Crystal & Symmetry & Case & Theory & Electron band mass [m_e] \\
\hline
ordered SnSe$_{0.5}$Te$_{0.5}$ & Pmn2$_{1}$ & +1.6% uniaxial strain parallel to [100] & rev-vdW-DF2 & 0.20 \\
C$_{2}$H$_{4}$Sb$_{4}$ & Cc & - & HSE06+D3 & 0.46 \\
cubic calcium metasilicate perovskite & - & -4.5% uniaxial strain parallel to [001] & rMGGAC & 0.40 \\
Ga$_{4}$Al$_{4}$TeSe$_{7}$ & P3m1 & - & DFT-LDA & 0.56 \\
Mg5Se4Te & R3m & - & r2SCAN meta-GGA & 0.22 \\
Cd$_{2}$ZnS$_{2}$Se & P3m1 & P = 4.5 GPa & WC & 0.10 \\
CdZnSnSe4 & I-4 & - & DFT (PBEsol) & 0.10 \\
scandium oxide (Sc$_{2}$O$_{3}$) & C2/m & strained +1.2% in shear between [001] and [010] & DFT (PBEsol) & 2.46 \\